Formula	Theory	Remark	Rate per path of exchange with a surface atom (250 °C) [s⁻¹]	Rate per path of exchange with a surface atom (400 °C) [s⁻¹]
isolated Co adatom on Cu(100) with 25% Si in the top layer	transition-state theory on PBEsol with r2SCAN+rVV10's prefactor	not checked against measurements; the adatom is metastable, as it's lower once it enters or rearranges the surface; the added element's arrangement is assumed; the prefactor is assumed, and may be tenfold off; only a scale, as the barrier is under 3 kT	3.6e+11	6.4e+11